Calculated properties

When Ba₂CuAs (Fm-3m) is calculated with r2SCAN+D4, the calculated electronic band gap is 0.6 eV.
We ran HSE06 on NbAu₄Ag (P4/mmm) and found that its calculated electronic band gap is 0.0 eV.
We ran r2SCAN on TaWCo8Cu2 (P-4m2) (1 + 1 superlattice) and found that its calculated electronic band gap is 0.0 eV.
When Ti₂Ni (I4/mmm) is calculated with PBEsol+DMFT, the calculated electronic band gap is 0.0 eV.
We ran LDA on Pb2CdSnSe2S2 (P2/m) (2 + 2 superlattice) and found that its calculated electronic band gap is 0.0 eV.
We ran r2SCAN on Y₂CrFeIn (Pmma) (superlattice with 2/2 periodicity) and found that its calculated electronic band gap is 0.0 eV.
We ran SG4 on Pd₂AlCu (P4/mmm) (superlattice with 1/1 periodicity) and found that its calculated electronic band gap is 0.0 eV.
When MoWPt4Co2 (Amm2) (1 + 1 superlattice) is calculated with PBEsol+DMFT, the calculated electronic band gap is 0.0 eV.